formula & symmetry & case & functional & remark & E_f [eV] \\
\hline
orthorhombic Ga2Al4P3As3 & Pmm2 & neutral Ga-on-Al antisite (site 1 of 4), 24-atom simulation cell, with respect to the elemental phases & GGA-PBEsol & - & 0.3 \\
tetragonal La2PAs & P4/mmm & neutral As vacancy, 32-atom simulation cell, with respect to the elemental phases & GGA-PBEsol & - & 3.0 \\
Cu2PtC6N8H6 & P-3m1 & neutral H vacancy, 69-atom cell, from the pure elements & DFT-LDA & doubtful: it includes the strain energy of another functional's geometry & 2.5 \\
tetragonal gadolinium nickel oxide (GdNi2O4) & I4_1/a & neutral O vacancy, 28-atom simulation cell, with respect to the elemental phases & GGA-PBEsol & - & 3.2 \\
Fe3Pt13 & Amm2 & neutral Pt vacancy (site 1 of 7), 32-atom cell, Fe-rich & r²SCAN & doubtful: it includes the strain energy of another functional's geometry & 0.8 \\
trigonal zirconium vanadium molybdenum nitride (ZrV3Mo2N6) & P3m1 & neutral vanadium vacancy (site 2 of 3), 48-atom simulation cell, with respect to the elemental phases & r²SCAN & - & 3.0 \\
cubic Ti2FeIr intermetallic & Fm-3m & neutral Ir vacancy, 32-atom simulation cell, with respect to the elemental phases & GGA-PBEsol & - & 2.5 \\
triclinic InGaBAs3 & P1 & neutral In vacancy (site 2 of 2), 24-atom simulation cell, with respect to the elemental phases & SevenNet-l3i5 (machine-learned potential) & - & 1.0 \\
SrMg6Al2 & P4/mmm & neutral N interstitial, 72-atom cell, from the pure elements & r2SCAN+rVV10 & doubtful: it includes the strain energy of another functional's geometry & -1.3 \\
tetragonal strontium gold zinc silicide (Sr2Au4ZnSi3) & P-4m2 & neutral Sr vacancy, 30-atom simulation cell, with respect to the elemental phases & N12 & doubtful: it includes the strain energy of another functional's geometry & 3.3 \\
MgCd3Hg4Te8 & Pm & neutral Cd vacancy (site 3 of 3), 32-atom cell, from the pure elements & mBEEF & doubtful: it includes the strain energy of another functional's geometry & 2.7 \\
Sr3PbTe4 & P4/mmm & neutral Pb vacancy, 32-atom cell, from the pure elements & PET-OMat-S (machine-learned potential) & - & 2.4 \\
TiSn3S6Se2 & R-3m & neutral Li interstitial, 24-atom cell, from the pure elements & PET-OMat-S+D3(BJ) (machine-learned potential) & - & -2.6 \\
tetragonal Pd4Au3Al intermetallic & I4/mmm & neutral Au-on-Al antisite, 32-atom simulation cell, with respect to the elemental phases & GGA-PBEsol & - & 2.4 \\
orthorhombic W3Mo2GeSi9 & Fmm2 & neutral Mo vacancy, 45-atom simulation cell, with respect to the elemental phases & HSE & doubtful: it includes the strain energy of another functional's geometry & 4.0 \\
tetragonal ZrRhAl5 intermetallic & P4/mmm & neutral native Rh interstitial, 28-atom simulation cell, with respect to the elemental phases & GGA-PBEsol & - & -1.4 \\